When the reaction SbH3(g) → SbH2* + H* (dissociative adsorption) at neighbouring atoms of two dimers in one row (bare Ge and bare Ge) on 2×1-reconstructed clean Ge(001) (slab model with a 2.56 nm² lateral cell) is calculated with r2SCAN+rVV10, the d(Sb-Ge) of the new bond, product is 2.65 angstrom and the d(H-Ge) of the new bond, product is 1.54 angstrom.